PET-OMAD-S (machine-learned potential) predicts that intermetallic ScZrGa$_{2}$ (Pmmm, orthorhombic) has a volume of 18 Å³ per atom.

PBEsol predicts that In$_{2}$Al$_{2}$S$_{3}$Se (Pm, monoclinic) has a volume of 22 Å³ per atom.